Calculated properties

surface reaction Ni(CH₂CHCH₂)₂(ads) + H(ads) → Ni(CH₂CHCH₂)(ads) + CH₃CHCH₂(ads) on Ni-terminated δ-Ni₂Si(100) in the b < a < c setting; harmonic transition-state theory on r2SCAN+rVV10//rev-vdW-DF2 (remark: the same calculation in rev-vdW-DF2 missed its lab check on barriers; the barrier may be far too high, as the path may not begin at the reactant's lowest pose); log10(kf/s⁻¹) at 200 °C, per site at unit coverages: 3.1; log10(kf/s⁻¹) at 300 °C, per site at unit coverages: 4.8; log10(kf/s⁻¹) at 400 °C, per site at unit coverages: 6.0
the reaction MoF6* → MoF5* + F* on Mo(110) precovered with 3.6 CH3 per nm², 1.12 nm² cell; optB88-vdW//rev-vdW-DF2 (remark: the same calculation in rev-vdW-DF2 missed its lab check on clean surfaces' barriers; the saddle is mainly another motion than the bond's breaking; the clean surface's value is doubtful; further bonds break past the saddle); change in transition-state energy from the clean surface, with both energies relative to the gas: -0.27 eV
single manganese adatom on ruthenium (0001) subjected to 1.5% in-plane biaxial compression; transition-state theory on PBEsol with r2SCAN+rVV10's prefactor (remark: not checked against measurements); k_hop per path along the easiest direction (T = 25 °C): 1.7e+09 s⁻¹; k_hop per path along the easiest direction (T = 100 °C): 7.1e+09 s⁻¹; k_hop per path along the easiest direction (T = 250 °C): 3.6e+10 s⁻¹; k_hop per path along the easiest direction (T = 400 °C): 9e+10 s⁻¹
reaction Co(Me-amd)2(g) + 1/2 CH3OH(g) → Co(s) + 4 HCN(g) + 1/2 CO(g) + 4 CH4(g), Me-amd: N,N'-dimethylacetamidinate; RPBE//rev-vdW-DF2 (remark: this method missed its lab check, putting depositions too far uphill); reaction energy (electronic): 1.27 eV; reaction free energy at 200 °C with each gas at 1 bar: -4.11 eV; reaction free energy at 300 °C with each gas at 1 bar: -5.10 eV; reaction free energy at 400 °C with each gas at 1 bar: -6.07 eV